Q: What does optB88-vdW//rev-vdW-DF2 give for the reaction cyclo[C(CH2CO)CHCHCHCH]* → cyclo[C(CH2C)CHCHCHCH]* + O* on Ir(100) (remark: not checked against measurements)?
A: The reaction energy with each species adsorbed separately is 0.01 eV.

Q: What does rev-vdW-DF2 give for Al(C2H5)3Cl* + ZrCl3* → Al(C2H5)2Cl* + Zr(C2H5)Cl3* on the Al-terminated (110) surface of D0₂₃ ZrAl3 (remark: this method puts whole depositions too far uphill)?
A: The reaction energy with each species adsorbed separately is -1.08 eV.

Task: estimate the RPBE//rev-vdW-DF2 result for the reaction RhCp(CO)2* → Rh(CO)2* + (Cp)* on Rh(100) (remark: this method puts whole depositions too far uphill; an adsorbate's ring lies on the surface, and has nearly left its metal).
Answer: reaction energy with each species adsorbed separately -1.09 eV